Computed values

Co(iPr-amd)2 adsorbed on Al/Co-terminated CoAl(110), iPr-amd: N,N'-diisopropylacetamidinate
functional: rev-vdW-DF2
remark: the program warned about an electronic state
adsorption zero-point energy difference, adsorbed minus free state: -0.06 eV
q_ads (Bader): -0.87 e
ΔΦ upon adsorption (1 adsorbate per 1.6 nm²): -1.34 eV
wavenumber of the stiffest harmonic adsorbate mode: 3023 cm^-1

SiH3CH3 adsorbed on Si-terminated MnP-type RhSi(011) (axes b < a < c)
functional: rev-vdW-DF2
adsorption zero-point energy difference, adsorbed minus free state: 0.01 eV
q_ads (Bader): 0.06 e
ΔΦ upon adsorption (1 adsorbate per 1.58 nm²): -0.17 eV
wavenumber of the stiffest harmonic adsorbate mode: 3019 cm^-1

Hacac(ads) on Cu(111), Hacac: acetylacetone (enol)
functional: rev-vdW-DF2
adsorption zero-point energy difference, adsorbed minus free state: -0.01 eV
q_ads (Bader): -0.07 e
ΔΦ upon adsorption (1 adsorbate per 0.9 nm²): -0.98 eV
wavenumber of the stiffest harmonic adsorbate mode: 3123 cm^-1

C2H4 surface species on a Mo3Si(110) slab with silicon termination
functional: rev-vdW-DF2
adsorption zero-point energy difference, adsorbed minus free state: 0.05 eV
q_ads (Bader): -0.58 e
ΔΦ upon adsorption (1 adsorbate per 1.35 nm²): -0.25 eV
wavenumber of the stiffest harmonic adsorbate mode: 3089 cm^-1

adsorbed CH3CHCH2 on the Ru/Si-terminated (110) surface of CsCl-type RuSi
functional: rev-vdW-DF2
adsorption zero-point energy difference, adsorbed minus free state: 0.05 eV
q_ads (Bader): -0.08 e
ΔΦ upon adsorption (1 adsorbate per 0.97 nm²): -0.62 eV
wavenumber of the stiffest harmonic adsorbate mode: 3093 cm^-1

WO2 adspecies on the Si termination of tetragonal WSi2(112)
functional: rev-vdW-DF2
remark: the surface itself rearranges
adsorption zero-point energy difference, adsorbed minus free state: 0.04 eV
q_ads (Bader): -1.47 e
ΔΦ upon adsorption (1 adsorbate per 1.24 nm²): -0.05 eV
wavenumber of the stiffest harmonic adsorbate mode: 614 cm^-1

HN(CH3)2/CoSi2(110) with mixed Co/Si termination
functional: rev-vdW-DF2
adsorption zero-point energy difference, adsorbed minus free state: 0.09 eV
q_ads (Bader): 0.10 e
ΔΦ upon adsorption (1 adsorbate per 1.21 nm²): -0.83 eV
wavenumber of the stiffest harmonic adsorbate mode: 3320 cm^-1

EtCpH(ads) on Ir(111), EtCpH: 1-ethylcyclopentadiene
functional: rev-vdW-DF2
adsorption zero-point energy difference, adsorbed minus free state: 0.01 eV
q_ads (Bader): -0.12 e
ΔΦ upon adsorption (1 adsorbate per 1.03 nm²): -1.07 eV
wavenumber of the stiffest harmonic adsorbate mode: 3074 cm^-1

SiCl3CH3 on Si-terminated C54-TiSi2(111)
functional: rev-vdW-DF2
adsorption zero-point energy difference, adsorbed minus free state: 0.01 eV
q_ads (Bader): -0.05 e
ΔΦ upon adsorption (1 adsorbate per 1.36 nm²): 0.05 eV
wavenumber of the stiffest harmonic adsorbate mode: 3034 cm^-1

Al(CH3O)(CH3)2 surface species on an Al3Ta(110) slab with aluminum termination
functional: rev-vdW-DF2
adsorption zero-point energy difference, adsorbed minus free state: 0.02 eV
q_ads (Bader): -0.79 e
ΔΦ upon adsorption (1 adsorbate per 1.4 nm²): -0.34 eV
wavenumber of the stiffest harmonic adsorbate mode: 3013 cm^-1

Ru(10-15) with adsorbed CH3CCH
functional: rev-vdW-DF2
adsorption zero-point energy difference, adsorbed minus free state: -0.02 eV
q_ads (Bader): -0.64 e
ΔΦ upon adsorption (1 adsorbate per 1.35 nm²): -0.26 eV
wavenumber of the stiffest harmonic adsorbate mode: 3013 cm^-1

HN(CH3)2 adsorbed on Si-terminated TaSi2(10-12)
functional: rev-vdW-DF2
adsorption zero-point energy difference, adsorbed minus free state: 0.08 eV
q_ads (Bader): 0.02 e
ΔΦ upon adsorption (1 adsorbate per 1.53 nm²): -0.90 eV
wavenumber of the stiffest harmonic adsorbate mode: 3299 cm^-1